Calculated properties

r²SCAN with the gap of HSE06, with independent particles gives Sn6SiO8 in F-43m a film's extinction coefficient k at 248 nm of 1.41 and a film's refractive index n at 248 nm of 2.61.
r²SCAN+rVV10 predicts that the (111) surface of half-Heusler HfIrBi in F-43m has a surface energy of 1.9 J/m².
r2SCAN meta-GGA gives the (-111) surface of CuSF in P-1 a work function of 5.5 eV.
HSE06 hybrid DFT gives AlTaN2 in P63/mmc a computed band gap of 1.6 eV.
r²SCAN+rVV10 gives SrPdH4 in C2/c a volume of 12 Å³ per atom.
r2SCAN meta-GGA predicts that Ra3SiO in Pnma has a computed band gap of 0.6 eV.
r²SCAN, quasi-harmonic to first order gives Cu3As (copper(I) arsenide) in Pmmn a mean linear thermal expansion at 300 K by r2SCAN of 23.6 10⁻⁶/K, a mean Grüneisen parameter at 300 K by r2SCAN of 2.86 and a thermal pressure coefficient at 300 K by r2SCAN of 8.93 MPa/K.
r²SCAN+rVV10 predicts that the (107) surface of BaBe8As2P4 in Immm has an ionization energy of 4.3 eV.
r²SCAN+rVV10 predicts that Sn3IrF3 in R-3c has a density of 7.63 g/cm³, an energy above competing phases of -40 meV/atom and a cohesive energy of 4.63 eV/atom.
r²SCAN+rVV10 predicts that Ga5As5H5IBr4 in Cm has a volume of 23 Å³ per atom.
r2SCAN meta-GGA predicts that Mn2FeB4 in Immm has a volume of 8 Å³ per atom.
r2SCAN meta-GGA predicts that the (001) surface of Ba4TiTa3O12 in P4/mmm has a surface energy of 1.2 J/m².